Simulation summary

tetragonal GaBAs₂ (P4̄m2, #115) by PBE -> effective mass of electrons 0.25 mₑ
BiSbTe3 (R-3m), sheet, 3 layers by LDA -> IP 5.03 eV
trigonal Cd₃Zn₃SSe₅ (P3m1, #156), neutral V_{Se} center (site 4 of 5), 36-atom supercell, referenced to the pure elements by PBEsol -> formation energy 2.15 eV
monoclinic Ge₂Si₇C₃ (Cm, #8), In_{Ge} center (4-fold site), 1 of 6 replaced by rSCAN -> computed HOMO-LUMO energy gap ΔEHL 0.000 eV
tetragonal niobium monophosphide (NbP) (I4₁md, #109), neutral V_{P} center, 36-atom simulation cell by r2SCAN -> mean outward relaxation of the nearest neighbours around the defect 0.018 Å, maximum host-atom displacement Δr_max 0.054 Å
orthorhombic Mg₂ZnO₃(001) surface (Immm, #71), 4.5 Å thick film by PBE -> E_vac − E_CBM 3.49 eV
Ga₅As₂Sb₃, (100) slab, slab thickness ca. 8 Å, Miller indices {110} referred to the underlying cubic lattice by HSE06 -> computed VBM–CBM gap 1.35 eV
BP (P63/mmc), sheet, 2 layers by LDA -> IP 5.35 eV